* atomic Cl adsorbed on Al/Sc-terminated Al3Sc(111) precovered with 12.1 N per nm², 1.16 nm² cell: rev-vdW-DF2 (remark: the surface itself rearranges; the layer rearranges into a lower form than its reference; the layer has a lower arrangement that the search missed; may include a further rebuilding of the surface) shortest bond from adsorbate Cl to surface Al 2.38 Å
* atomic Cl adsorbed on Al-terminated θ-CuAl2(001): rev-vdW-DF2 shortest bond from adsorbate Cl to surface Al 2.19 Å